Calculations on HfZr4N [P-1] with PET-OMAD-S (machine-learned potential) yield a polycrystalline shear modulus in the Voigt-Reuss-Hill approximation of 51.80 GPa, a VRH Young's modulus of 134.7 GPa, a Hill-averaged Poisson ratio of 0.300, a longitudinal wave velocity of the polycrystalline aggregate of 4.742 km/s, a speed of sound (shear waves, polycrystal) of 2.536 km/s and a Debye temperature from elastic constants of 315.2 K.
With r²SCAN, we obtain for a neutral aluminum vacancy (VAl) (6-fold site) in La3NiAl5 [P31m, #157] (27-atom simulation cell) an average DOS within approximately ±0.4 eV of the Fermi level of 0.615 states/eV per atom.
Calculations on Ru4Co3Au2 [Fmm2, #42] with MACE-MPA-0 (machine-learned potential) (remark: not the ground state) yield a heat of formation of 0.26 eV atom⁻¹.
With GGA-PBEsol, we obtain for substitutional cadmium on the tin site (CdSn) (next to 3 Cu and 3 Ni) in Ni2AuCuSn4 [P-3m1, #164] (1 of 16 replaced) a ΔE_sub of 0.71 eV.
Calculations on an isolated sheet of InGa2V3C3Ge3 with r²SCAN yield a heat of formation of 0.30 eV atom⁻¹.
Calculations on Na2Tl3Br5(1 0 0) surface [C2/m, #12] (slab thickness = 12.7 Å) with HSE03 yield a calculated min. direct gap of 3.643 eV.
Calculations on La3PdSn3Ge2(10-10) surface [P-62m, #189] (slab thickness = 19.8 Å) with r2SCAN+SOC (remark: doubtful: it includes the strain energy of another functional's geometry) yield a surface energy of 0.59 J/m2.
With r²SCAN, we obtain for substitutional cadmium on the magnesium site (CdMg) in Ba2MgAu3Zn4 [P-4m2, #115] (1 of 4 replaced) an a of 4.490 angstrom, a c-axis lattice parameter of 11.44 angstrom, a mean dopant-site bond length (CN = 4) of 2.707 angstrom and a relative change in volume per atom of 0.037 %.